{"compound": "amorphous In-Zn oxide (In:Zn = 1:2)", "system": "O atom (bonded to 2 In and 1 Zn; 2.58 Å from the defect) at interstitial H (charge -1; as H on metal; nearest metals Zn at 1.7 Å, Zn at 2.0 Å, In at 2.0 Å, In at 2.8 Å and Zn at 3.3 Å)", "method": "DFT-r2SCAN", "remark": "not checked against measurements; a learned potential made the glass; it may ionize in a larger cell; usually not the lowest form at this charge; without the cell's charged background, about 0.2 eV higher per unit of positive charge; with the core hole its sign may differ", "O 1s binding energy shift without final-state effects, relative to the O average in the defect-free film [eV]": -0.86, "initial-state chemical shift of the O 1s XPS binding energy from the same atom's defect-free value [eV]": -0.15}